DFT results

HSE06 predicts that the Cu(Al) defect in α-Al2O3 (net spin 1 μB at charge +1 and 2 μB at charge 0) (remark: from an extrapolated curve; such values missed their lab check) has a Franck–Condon relaxation energy in charge state +1 after a vertical transition from charge state 0 of 0.81 eV and a Huang-Rhys parameter for charge state +1, from the relaxed geometry of charge state 0 of 11. HISS predicts that the (N(O) + V(O)) complex in monoclinic HfO2 (space group P21/c, no. 14) (on the O site with 4 Hf neighbours at a mean 2.20 Å and the O site with 3 Hf neighbours at a mean 2.08 Å, net spin 0 μB at charge +1 and 1 μB at charge 0) (remark: such values missed their lab check) has a Franck–Condon relaxation energy in charge state +1 after a vertical transition from charge state 0 of 1.28 eV, a Huang-Rhys parameter for charge state +1, from the relaxed geometry of charge state 0 of 41, an effective vibrational energy ħΩ of the charge +1 state along the +1/0 configuration coordinate of 26 meV, a Franck–Condon relaxation energy in charge state 0 after a vertical transition from charge state +1 of 1.24 eV, a Huang-Rhys parameter for charge state 0, from the relaxed geometry of charge state +1 of 39 and an effective vibrational energy ħΩ of the charge 0 state along the +1/0 configuration coordinate of 26 meV.